{"formula": "rhombohedral WTa2Mo2C5", "sg": "R3m, #160", "xc": "LAK", "D(E) averaged from about 0.2 eV below to about 0.2 eV above E_F [states/eV per atom]": 0.444}
{"formula": "tetragonal Ba2TaTiO6", "sg": "P4/mmm, #123", "xc": "optB86b-vdW", "D(E) averaged from about 0.2 eV below to about 0.2 eV above E_F [states/eV per atom]": 0.232}
{"formula": "cubic Hf4BN3", "sg": "Pm-3m, #221", "xc": "HSE12s", "D(E) averaged from about 0.2 eV below to about 0.2 eV above E_F [states/eV per atom]": 0.216}
{"formula": "trigonal SrNiPdSi", "sg": "P-3m1, #164", "xc": "r2SCAN", "D(E) averaged from about 0.2 eV below to about 0.2 eV above E_F [states/eV per atom]": 0.524, "energy per atom referenced to the R3m structure [meV/atom]": -0.66}
{"formula": "hexagonal indium bismuthide", "sg": "P-6m2, #187", "xc": "WC", "remark": "doubtful: the k-mesh, or the interpolation on it, may be too coarse", "D(E) averaged from about 0.2 eV below to about 0.2 eV above E_F [states/eV per atom]": 0.543}
{"formula": "tetragonal RhCo3Al4", "sg": "P4/mmm, #123", "case": "+2.25% uniaxial strain along [001], other dimensions held", "xc": "PBEsol", "D(E) averaged from about 0.2 eV below to about 0.2 eV above E_F [states/eV per atom]": 0.542, "strain energy per atom [meV/atom]": 5.545, "uniaxial stress σ (positive in tension) [GPa]": 6.512}
{"formula": "Ti2V2Si2C", "sg": "Cm", "case": "at 3 GPa", "xc": "PBEsol", "D(E) averaged from about 0.2 eV below to about 0.2 eV above E_F [states/eV per atom]": 0.656}
{"formula": "tetragonal CrRh2", "sg": "I4/mmm, #139", "xc": "r²SCAN+rVV10", "D(E) averaged from about 0.2 eV below to about 0.2 eV above E_F [states/eV per atom]": 0.953, "avg. Fermi velocity v_F [10⁵ m/s]": 4.552}
{"formula": "Y4Pd2ZnGa", "sg": "R-3m", "case": "on the lattice of Y4Cu2ZnGa", "xc": "HSEsol", "D(E) averaged from about 0.2 eV below to about 0.2 eV above E_F [states/eV per atom]": 0.523}
{"formula": "tetragonal NiCo6Al", "sg": "P4/mmm, #123", "xc": "PBEsol+SOC", "D(E) averaged from about 0.2 eV below to about 0.2 eV above E_F [states/eV per atom]": 1.428, "highest spin moment of any atom [Bohr magnetons]": 1.694, "maximum absolute m_orb over all atomic sites [Bohr magnetons]": 0.079}
{"formula": "tetragonal LaZn3Al", "sg": "I4mm, #107", "case": "at 8 GPa", "xc": "PBEsol", "D(E) averaged from about 0.2 eV below to about 0.2 eV above E_F [states/eV per atom]": 0.434}
{"formula": "tetragonal Ag5Cu2", "sg": "I4/mmm, #139", "xc": "rMS-RPBEl", "D(E) averaged from about 0.2 eV below to about 0.2 eV above E_F [states/eV per atom]": 0.283}
{"formula": "orthorhombic In2BSbAs2", "sg": "Imm2, #44", "case": "+0.5% uniaxial strain along [100]", "xc": "mBEEF", "D(E) averaged from about 0.2 eV below to about 0.2 eV above E_F [states/eV per atom]": 0.092}
{"formula": "monoclinic NiIr2Se4", "sg": "C2/m, #12", "case": "-2.4% uniaxial strain along [001]", "xc": "HSE06", "D(E) averaged from about 0.2 eV below to about 0.2 eV above E_F [states/eV per atom]": 0.470}
{"formula": "tetragonal Ag2ZnGeTe4", "sg": "I-42m, #121", "xc": "BEEF-vdW", "D(E) averaged from about 0.2 eV below to about 0.2 eV above E_F [states/eV per atom]": 0.150}
{"formula": "hexagonal MnNi6Ga", "sg": "P-6m2, #187", "xc": "LDA", "D(E) averaged from about 0.2 eV below to about 0.2 eV above E_F [states/eV per atom]": 1.310, "spin polarization near the Fermi level [%]": -3.97, "highest spin moment of any atom [Bohr magnetons]": 2.665}